{"formula": "hexagonal ordered ScTe0.5Se0.5 (11-20)", "sg": "P-6m2", "case": "3.9 Å thick film", "xc": "r2SCAN+SOC", "remark": "doubtful: it includes the strain energy of another functional's geometry", "E_surf [J m⁻²]": 0.49}
{"formula": "orthorhombic Ga3PAsSb", "sg": "Cmc2_1", "xc": "LDA", "direction-averaged hole mass mh (harmonic mean) [m₀]": 0.088}